{"compound": "clean diamond(001)-2×1", "system": "neutral P atom on C's site, 1.01 nm² surface cell", "method": "rev-vdW-DF2//r2SCAN+rVV10", "remark": "r2SCAN+rVV10 missed its lab check; a carrier lies partly on the slab's underside; its electronic state is in doubt; the reference's carrier lies at the surface, so it depends on that one's depth", "segregation energy from the ninth atomic layer to the third atomic layer (between the dimer rows) (negative if favourable) [eV]": -2.40, "segregation energy from the ninth atomic layer to the fourth atomic layer (between the dimer rows) (negative if favourable) [eV]": -1.64, "segregation energy from the ninth atomic layer to the fourth atomic layer (under a dimer row) (negative if favourable) [eV]": 0.06, "segregation energy from the ninth atomic layer to the sixth atomic layer (negative if favourable) [eV]": -0.36}
{"compound": "clean diamond(001)-2×1", "system": "neutral Sn atom on C's site, 1.01 nm² surface cell", "method": "r2SCAN+rVV10", "remark": "this method missed its lab check; includes a rearrangement of the surface", "segregation energy from the ninth atomic layer to the third atomic layer (between the dimer rows) (negative if favourable) [eV]": -4.42, "segregation energy from the ninth atomic layer to the fourth atomic layer (between the dimer rows) (negative if favourable) [eV]": -3.09, "segregation energy from the ninth atomic layer to the fourth atomic layer (under a dimer row) (negative if favourable) [eV]": 1.64}